Computed values

formula; space group; system; method; remark; result
a-In–Ga–Zn–O with cation ratio In:Ga:Zn = 1:1:2; -; O atom (bonded to 2 In, 1 Ga and 1 Zn at 2.00 to 2.28 Å), pristine, quenched model 6; HSE06 on r2SCAN geometries; "such values missed their lab check; a learned potential made the glass"; quadrupole coupling C_Q of ¹⁷O 2.33 MHz
reaction Ru(acac)2(CO)2(g) + 6 H2O(g) → Ru(s) + 12 CO(g) + 13 H2(g); -; acac: acetylacetonate; r2SCAN+rVV10//rev-vdW-DF2; this method missed its lab check, putting depositions too far uphill; "electronic reaction energy 20.65 eV; reaction free energy with each gas at 1 bar (200 °C) 5.65 eV; reaction free energy with each gas at 1 bar (300 °C) 3.19 eV; reaction free energy with each gas at 1 bar (400 °C) 0.71 eV"
gaseous ReO2F⁻; -; doublet, anion of: fluorodioxorhenium; ωB97X-D3(BJ); -; "Hirshfeld charge on the Re atom 0.20 e; Hirshfeld charge on each O atom -0.44 e; Hirshfeld charge on the F atom -0.32 e; Hirshfeld spin population on the Re atom 0.83; Hirshfeld spin population on each O atom 0.04; Hirshfeld spin population on the F atom 0.08"
gaseous GaH(NMe2)2; -; name: bis(dimethylamido)hydridogallium; ωB97X-D3(BJ); -; zero-point energy 4.682 eV
aqueous cleavage of the Ti-N bond of Ti(NH2)3-NHTi(NH2)3 (a cluster model of a nitrogen-rich nitride of Ti) by H3PO4; -; extra explicit waters: 3, etchant: 1 M, path: new group binds to the metal first; ωB97M-V/C-PCM//B3LYP-D4; "this method missed its lab check; no saddle was found, so a constrained structure stands in for it; includes the metal's uptake of water; the metal may hold too few waters; forms with a further bridge, which can be much lower, were left out"; Gibbs energy of the second transition state relative to the separated reactants (Ti-N breaks, 25 °C) -369.6 kJ/mol
monoclinic HfO2; P21/c; interstitial Mo, charge +2, spin 1, about Ci symmetry, nucleus: Hf with 7 O at 2.03 to 2.25 Å, 3.3 Å from the atom with the most spin, mean of 2 alike; DD-PBE0 on HSE06 geometries; the ground state is unsure; net spin on the atom (in its Voronoi cell) 0.000 electrons
SiO2 on 4H-SiC(1-100); -; "Si atom (bonded to 1 F at 1.59 Å and 3 C at 1.86 to 1.87 Å; bonded to the added F; 0.3 Å into the 4H-SiC from the interface) at a Si dangling bond (backed by three C) with added F (charge 0; 0.5 Å into the amorphous SiO2 from the interface) in a stack"; DFT-HSE06; one small model of the interface; intrinsic-atomic-orbital (IAO) charge of Si (ground state) 1.37 e
Si(100)-(2×1), with one H on each dimer atom; -; "P atom (in Cl2P; bonded to 2 Cl, and to Si of the surface) of reacted PCl3 (split into Cl2P (on Si) and Cl (on Si)), coverage 0.85 per nm²"; r2SCAN ΔSCF on r2SCAN+rVV10 geometries; "its lab check passed, but had no case like this; other products may be lower; less sure, as electrons probably drifted into a level that the hole pulls down"; core-level P 2p3/2 binding energy (from the vacuum level of the adsorbate-free surface, calibrated to one measured line) 136.21 eV